Simulation summary

r2SCAN + one-dimensional multiphonon theory with HSE06 coupling predicts that platinum substituting for zirconium in monoclinic zirconium dioxide (P2_1/c, #14) (net spin 1 μB at charge -1 and 0 μB at charge -2, in a metastable form at charge -2) (remark: one charge is never the lowest (negative U); depends on where the coupling is taken; such values missed their lab check badly, and real capture can be far faster) has an electron capture cross section by direct multiphonon emission at 300 K for the defect in charge state -1 of 3.5e-17 cm².

HISS gives interstitial O near the interface of Al2O3 on Ga-terminated GaAs(001) (1.4 Å into the amorphous Al2O3 from interface 2, the lower cation-terminated (001) face of GaAs against Al2O3, bonded to 1 Al + 1 O at charge 0, bonded to 1 Al + 1 Ga at charge -2) (remark: one site in one model; shallow levels aren't counted) a thermodynamically stable charge state for all Fermi levels in the GaAs gap of -2 e.

r2SCAN on HSE06 geometries gives nitrogen substituting for oxygen next to nitrogen substituting for oxygen in θ-aluminum oxide (charge -1, spin 1/2, on the O site with 3 Al at a mean 1.79 Å and the O site with 3 Al at a mean 1.79 Å, about C2h symmetry, nucleus: O with 3 Al at 1.75 to 1.87 Å, 3.04 Å from the atom with the most spin, mean of 2 alike) (remark: this charge is never the stable one; in a test radical the isotropic part was over 25% off the all-electron value) an isotropic hyperfine parameter a for ¹⁷O of -3.19 MHz and an A_dip(¹⁷O) (A∥ = A_iso + 2A_dip) of -1.81 MHz.

r²SCAN predicts that diffusion of the pair of substitutional P and a vacancy on Si sites along the (114)[1-10] symmetric tilt grain boundary in C11b WSi2 (remark: not checked against measurements) has a migration barrier along [1-10] of 1.35 eV, a migration barrier along [22-1] of 2.56 eV, a migration barrier along the easiest direction, referenced to bulk of 0.37 eV and a migration barrier in the easiest direction minus the bulk's, plus the segregation energy of -1.31 eV.

PBEsol ΔSCF on r2SCAN+rVV10 geometries gives a C atom (in C16H40N4Ta, which has no bond to the surface; bonded to N and 3 C) of reacted Ta(NtBu)(NEt2)3 (turned into C16H40N4Ta (with H from the slab, with no bond to the surface)) on Ru(0001) fully covered with fcc-site H (coverage 0.63 per nm²) (remark: not checked against measurements; other products may be lower; the hole is probably overscreened in this small cell; a charge-transfer final state, so the main line may lie higher) a core-level C 1s binding-energy shift (relative to C bonded to N and 3 C in gaseous Ta(NtBu)(NEt2)3, after adding the adsorbate-free surface's work function) of 1.63 eV.

r²SCAN gives an O atom (bonded to 2 Ga and 1 Zn at 1.86 to 2.09 Å) in amorphous gallium-zinc oxide (5:1 Ga:Zn) (defect-free, quenched sample 6) (remark: such values missed their lab check; a learned potential made the glass) a ¹⁷O quadrupole coupling C_Q (eQV_zz/h) of 5.55 MHz and an asymmetry parameter η of the electric field gradient tensor of 0.44.

PBEsol + Landauer transport predicts that the N-terminated rock-salt TaN(111) / hcp Ru(0001) junction (listed from the bottom up, matched at 3:4 surface cells, strained by up to 0.2%, each crystal's close-packed rows turned from the last one's by 30°) (remark: the same calculation in r2SCAN missed its lab check on sharp joins of pure metals; an idealized interface; a layer is distorted or partly rebuilt) has an area-specific resistance of 5.48 fΩ m², a mean probability of reflection for electrons arriving from the underlying TaN of 90.2 %, an electron reflection coefficient R (mean), top Ru side incidence of 90.2 % and a Landauer G/A of 0.1645 ×10¹⁵ S/m².

r2SCAN ΔSCF on r2SCAN+rVV10 geometries predicts that a C atom (in C2H8NSi; bonded to 3 H and N; one of 2 alike) of reacted SiH3(NMe2) (split into C2H8FNSi (with F from the slab, with no bond to the surface) and H (on Si)) on Si(100)-(2×1), with one F on each dimer atom (coverage 0.85 per nm²) (remark: its lab check passed, but had no case like this; other products may be lower) has a C 1s binding energy (referenced to the vacuum level of the adsorbate-free surface, calibrated to one measured line) of 291.41 eV.

r2SCAN+rVV10 predicts that the etch step (*Ge)(*GeH)GeI2 + I(g) → (*Ge)GeI3 + *GeH• (I• breaking the Ge-Ge chain bond; once the site has reacted with 1 HI) on Ge(110), with one H on each top Ge atom (1.36 nm² cell) (remark: other bonds change too; without the halogen atom's spin-orbit coupling) has a reaction ZPE change, ΔZPE_rxn (product minus separated reactants) of -0.04 eV.

RPBE//rev-vdW-DF2 predicts that OH on Mo(321) at an initial Cp coverage of 2.4 nm⁻² (1.67 nm² cell) (remark: the same calculation in rev-vdW-DF2 missed its lab check on clean surfaces; the layer rearranges into a lower form than its reference; the clean surface's cell may differ in width) has a coverage-induced change in adsorption energy from the clean surface (positive if weaker) of 0.28 eV.

r²SCAN gives an O atom (bonded to 2 In and 1 Ga at 1.85 to 2.11 Å) in a-In–Ga–Zn–O with cation ratio In:Ga:Zn = 1:2:1 (defect-free, quenched sample 6) (remark: such values missed their lab check; a learned potential made the glass) a ¹⁷O quadrupole coupling C_Q (eQV_zz/h) of 3.65 MHz and an asymmetry parameter η of the electric field gradient tensor of 0.20.

r2SCAN on r2SCAN+rVV10 geometries gives a C atom (in C4H13N2Si; bonded to 3 H and N; one of 4 alike) of the adsorbed product of the step O-H* + SiH(NMe2)3 → O-SiH(NMe2)2* + HNMe2 on hydroxylated wurtzite ZnO(0001), with 5.6 bridging OH per nm² (coverage 0.92 per nm²) (remark: the slab has an unscreened polarization field; the product may have lower forms) an atoms-in-molecules (AIM) charge on C in the ground state of 0.33 e, a Bader charge on C in the core-hole state, including the charge of the hole of -0.77 e, an adsorbate's uptake of Bader electrons in response to core ionisation (overstates the charge transfer) of 0.11 and a full span of initial-state C 1s XPS shifts within the set of like atoms (highest − lowest) of 0.10 eV.